Calculated properties

NbGe (P213); r²SCAN; length of lattice vector a: 5.136 Å; crystal density: 8.116 g/cm³; ⟨dNN⟩: 2.601 Å; minimum atomic pair distance r_min: 2.601 Å
orthorhombic MgYCu (Pbcm, no. 57), In_{Mg}, 1 in 8; r²SCAN; length of lattice vector a: 5.430 Å; b: 8.193 Å; unit cell dimension c: 5.717 Å; mean distance between the dopant and its 6 nearest neighbours: 2.873 Å; relative variation of the volume per atom: -0.184 %
trigonal Co3Pd2 (P3m1, no. 156), Fe_{Co} (site 6 of 6), 16.7% Fe; GGA-PBEsol; length of lattice vector a: 2.621 Å; unit cell dimension c: 20.83 Å; mean distance between the dopant and its 12 nearest neighbours: 2.627 Å; relative variation of the volume per atom: 0.712 %
orthorhombic SrO3 (Aea2, no. 41); HSE; length of lattice vector a: 6.076 Å; b: 6.412 Å; unit cell dimension c: 5.951 Å; crystal density: 3.885 g/cm³; ⟨dNN⟩: 1.709 Å; average distance from Sr to its 12 nearest neighbors: 2.813 Å
tetragonal GdPt2Si2 (P4/nmm, no. 129), Co_{Pt} (5-fold site), 12.5% Co; GGA-PBEsol; length of lattice vector a: 4.118 Å; unit cell dimension c: 9.789 Å; mean distance between the dopant and its 5 nearest neighbours: 2.226 Å; relative variation of the volume per atom: -2.595 %
orthorhombic LaBiAl2O6 (Imm2, no. 44), Ti_{Bi}, 1 in 4; HSE; length of lattice vector a: 5.341 Å; b: 7.495 Å; unit cell dimension c: 5.416 Å; relative variation of the volume per atom: -0.811 %
cubic CaAuBi, Ag_{Ca}, 1 in 8; r²SCAN; length of lattice vector a: 6.875 Å; mean distance between the dopant and its 4 nearest neighbours: 2.886 Å; relative variation of the volume per atom: -1.387 %
rhombohedral Co5Cu2 (R-3m, no. 166), Ag_{Cu}, 25% Ag; GGA-PBEsol; length of lattice vector a: 2.499 Å; unit cell dimension c: 43.11 Å; mean distance between the dopant and its 12 nearest neighbours: 2.629 Å; relative variation of the volume per atom: 4.080 %
tetragonal ZrTiZnGa (I-4m2, no. 119), Li_{Ga}, 20% Li; r²SCAN; length of lattice vector a: 4.233 Å; unit cell dimension c: 7.573 Å; mean distance between the dopant and its 12 nearest neighbours: 2.885 Å; relative variation of the volume per atom: 0.297 %
monoclinic BaLaNiBiO6 (Cm, no. 8), Ge_{Bi}, 1 in 4; r²SCAN (remark: doubtful); length of lattice vector a: 9.879 Å; b: 5.725 Å; unit cell dimension c: 5.753 Å; mean distance between the dopant and its 6 nearest neighbours: 1.928 Å; relative variation of the volume per atom: -3.259 %
HfS2Cl2, atomically thin sheet; HSE; length of lattice vector a: 6.399 Å; b: 11.75 Å; geometric thickness (center to center of the outermost atoms): 3.939 Å
trigonal TiMoTe4 (P-3m1, no. 164), Bi_{Te} (site 1 of 4), 1 in 24; r²SCAN+rVV10; length of lattice vector a: 3.619 Å; unit cell dimension c: 28.38 Å; mean distance between the dopant and its 3 nearest neighbours: 3.005 Å; relative variation of the volume per atom: -0.256 %
orthorhombic GeSi3 (Cmcm, no. 63), Bi_{Ge}, under +2.4% of biaxial strain in the (010) plane, 1 in 8; GGA-PBEsol; length of lattice vector a: 7.947 Å; b: 10.86 Å; unit cell dimension c: 3.974 Å; mean distance between the dopant and its 4 nearest neighbours: 2.660 Å; relative variation of the volume per atom: 0.674 %
tetragonal AgCuHgSiSe4 (I-4, no. 82), Zn_{Hg}, 1 in 4; r²SCAN; length of lattice vector a: 5.793 Å; unit cell dimension c: 11.31 Å; mean distance between the dopant and its 4 nearest neighbours: 2.549 Å; relative variation of the volume per atom: -1.494 %
MgC2O4 (P21/c), Li substituting for Mg, 1 in 4; HSE; length of lattice vector a: 5.409 Å; b: 5.173 Å; unit cell dimension c: 6.174 Å; mean distance between the dopant and its 6 nearest neighbours: 2.223 Å; relative variation of the volume per atom: 3.258 %
orthorhombic MoPt5 (Cmmm, no. 65); r²SCAN; length of lattice vector a: 3.907 Å; b: 11.88 Å; unit cell dimension c: 3.955 Å; crystal density: 19.38 g/cm³; ⟨dNN⟩: 2.734 Å; minimum atomic pair distance r_min: 2.718 Å
monoclinic RaSb2O6 (C2/m, no. 12); r²SCAN; length of lattice vector a: 5.338 Å; b: 9.246 Å; unit cell dimension c: 5.991 Å; crystal density: 6.352 g/cm³; ⟨dNN⟩: 2.087 Å; average distance from Sb to its 6 nearest neighbors: 1.999 Å
cubic Mn23C6 (Fm-3m, no. 225), B_{C}, 1 in 6; GGA-PBEsol (remark: doubtful); length of lattice vector a: 10.25 Å; mean distance between the dopant and its 8 nearest neighbours: 2.077 Å; relative variation of the volume per atom: 0.229 %
tI32-BaGe3, Sr_{Ba} (12-fold site), 1 in 8; r²SCAN; length of lattice vector a: 7.776 Å; unit cell dimension c: 12.85 Å; mean distance between the dopant and its 12 nearest neighbours: 3.396 Å; relative variation of the volume per atom: -0.738 %
AlB2-type MgB2; r²SCAN; length of lattice vector a: 3.071 Å; unit cell dimension c: 3.504 Å; vs measured: a = 3.086, c = 3.524 Å (powder, 298 K, X-ray diffraction)
tetragonal BaAu2GaAl (P4/nmm, no. 129); r²SCAN; length of lattice vector a: 4.667 Å; unit cell dimension c: 10.45 Å; crystal density: 9.157 g/cm³; ⟨dNN⟩: 2.811 Å; minimum atomic pair distance r_min: 2.628 Å
Cd3HgTe4 (P-4m2), Se substituting for Te (next to 2 Cd and 2 Hg), 25% Se; r²SCAN; length of lattice vector a: 4.583 Å; unit cell dimension c: 12.85 Å; mean distance between the dopant and its 4 nearest neighbours: 2.709 Å; relative variation of the volume per atom: -4.529 %
tetragonal La2AgAl7 (P4mm, no. 99), Ga_{Al} (site 4 of 5), 1 in 28; r²SCAN; length of lattice vector a: 4.364 Å; unit cell dimension c: 11.08 Å; mean distance between the dopant and its 4 nearest neighbours: 2.636 Å; relative variation of the volume per atom: -0.096 %
cubic WCr2 (Fd-3m, no. 227), Ni_{Cr}, 1 in 16; r²SCAN; length of lattice vector a: 6.753 Å; mean distance between the dopant and its 6 nearest neighbours: 2.433 Å; relative variation of the volume per atom: -0.508 %
orthorhombic Pb3O4 (Pbam, no. 55), Tl_{Pb} (site 1 of 2), 8.33% Tl; r²SCAN (remark: doubtful); length of lattice vector a: 6.852 Å; b: 9.942 Å
LiNbO3-type MgTiO3 (R3c), Pt substituting for Ti, 1 in 8; r²SCAN; length of lattice vector a: 5.079 Å; unit cell dimension c: 13.73 Å; mean distance between the dopant and its 3 nearest neighbours: 2.015 Å; relative variation of the volume per atom: 0.362 %
cubic Cu3Sb (Pm-3m, no. 221); r²SCAN; length of lattice vector a: 3.867 Å; crystal density: 8.973 g/cm³; ⟨dNN⟩: 2.734 Å; average distance from Cu to its 12 nearest neighbors: 2.734 Å
delafossite LaCuO2 (R-3m), Pd substituting for Cu, 1 in 8; GGA-PBEsol; length of lattice vector a: 3.829 Å; unit cell dimension c: 16.84 Å; mean distance between the dopant and its 2 nearest neighbours: 1.948 Å; relative variation of the volume per atom: 0.584 %
Mg2SeTe (I-42d); HSE; length of lattice vector a: 6.205 Å; unit cell dimension c: 12.35 Å; crystal density: 3.564 g/cm³; ⟨dNN⟩: 2.638 Å; average distance from Se to its 4 nearest neighbors: 2.589 Å
Ni3N (P6322), C substituting for N, 1 in 6; r²SCAN; length of lattice vector a: 4.564 Å; unit cell dimension c: 4.252 Å; mean distance between the dopant and its 6 nearest neighbours: 1.868 Å; relative variation of the volume per atom: -0.114 %
tetragonal Mg3TaPd4 (P4/mmm, no. 123), Hf_{Ta}, 1 in 4; r²SCAN; length of lattice vector a: 2.977 Å; unit cell dimension c: 14.29 Å; mean distance between the dopant and its 12 nearest neighbours: 2.884 Å; relative variation of the volume per atom: 0.649 %
MgZn3Se2Te2 (Cm), P substituting for Te (next to 2 Mg and 2 Zn), 8.33% P; r²SCAN; length of lattice vector a: 14.05 Å; b: 4.163 Å; unit cell dimension c: 7.287 Å; mean distance between the dopant and its 4 nearest neighbours: 2.376 Å; relative variation of the volume per atom: -1.609 %